Calculated properties

| Crystal | Space group | Theory | Remark | Result |
|---|---|---|---|---|
| NbTiSiGe | Pmm2 | HSE03 | doubtful | volume 15.7 Å³/atom |
| CoIr5 | P4/mmm | DFT-LDA | - | density of states within about 0.2 eV of the Fermi level 1.079 states/eV per atom; spin polarisation near the Fermi level -7.49 %; largest spin moment on one atom 1.154 μB |
| GaTiZr4 | P4/mmm | optB88-vdW | - | volume 20.7 Å³/atom |
| ScZnRbBr6 | P312 | r2SCAN+D3(BJ)+SOC | - | volume 33.6 Å³/atom |
| SnAu2 | I4/mmm | DFT (PBEsol) | - | density 14.64 g/cm³; mean distance to the nearest neighbour 2.807 Å; lattice constant a 3.708 Å; lattice constant c 8.461 Å; mean distance from the Sn site to its 10 nearest neighbours 2.948 Å |
| Pd2LaMg2 | I4/mmm | DFT (r2SCAN) | - | resistivity times mean free path, ρλ (along c) 13.68 10⁻¹⁶ Ω m² |
| Al5Ga3P8 | R3m | DFT (r2SCAN) | - | formation energy -0.66 eV/atom |
| HfInF5 | Imm2 | SevenNet-0 (machine-learned potential) | doubtful | lowest optical phonon at the zone centre (negative if imaginary) -27.04 cm⁻¹ |